* Ga3Se2S, freestanding sheet: HSE06@PBE calculated lowest direct band-gap energy E_dir 2.850 eV
* orthorhombic Si3C2Ge in Imm2, #44, -3% biaxial strain in the (001) plane, other dimensions held: DFT-LDA density of states N(E) averaged over approximately EF ± 0.2 eV 0.124 states/eV per atom
* cubic gallium(III) antimonide (GaSb) in F-43m, #216, on the lattice of InSb: DFT-LDA bulk modulus B 19 GPa [measured: unstrained GaSb (zincblende, F-43m): bulk modulus 56.3 GPa]
* orthorhombic Hf3Co2Si3 in Cmcm, #63, -1% biaxial strain in the (001) plane: PET-MAD-S 1.6 (machine-learned potential) elastic strain energy 3.246 meV/atom, average of the two in-plane principal stresses (tension taken as positive) -3.520 GPa
* orthorhombic WMo3S8 in Pmm2, #25: PET-OMAD-S+D3(BJ) (machine-learned potential) VRH shear modulus G 51.72 GPa, Young's modulus (Voigt–Reuss–Hill average) 128.1 GPa, VRH Poisson's ratio 0.238
* orthorhombic Cu2SeBr2 in Pmmm, #47, at 1 GPa: rev-vdW-DF2 density of states N(E) averaged over approximately EF ± 0.2 eV 0.821 states/eV per atom
* cubic Ba2LuNbO6 in Fm-3m, #225: GGA-PBE VRH Poisson's ratio 0.244, longitudinal sound velocity vl (polycrystalline) 6.049 km s⁻¹, transverse elastic wave velocity in the polycrystal 3.519 km s⁻¹, θD from elastic constants 471.5 K
* tetragonal Ta2Nb2CN3 in I4/mmm, #139: r²SCAN density of states N(E) averaged over approximately EF ± 0.2 eV 0.451 states/eV per atom
* trigonal Ge2SbAsTe5 in P3m1, #156: PET-OMat-S (machine-learned potential) (remark: doubtful: it includes the strain energy of another functional's geometry) heat of formation -0.07 eV/atom
* monoclinic Cu2BiSbTe4 in P21/m, #11: PBE+D4 cell volume per atom 29.3 Å³/atom
* Sr3RuMnO7 in I4mm: PBE+U cell volume per atom 13.2 Å³/atom
* zinc-blende SiGe in F-43m: r²SCAN energy difference ΔE with respect to the R3 phase -185.2 meV/atom